Computed values

With HSE06 hybrid DFT, we obtain for LiCa2AgCl6 in R3 (at 1 GPa) an onset of strong absorption (10 per μm) of 6.862 eV, a reflectance at 589 nm of 7.140 %, a refractive index at 589 nm of 1.729, an extinction coefficient at 589 nm of 0.000, a refractive index at 193 nm of 2.142 and an extinction coefficient at 193 nm of 0.077.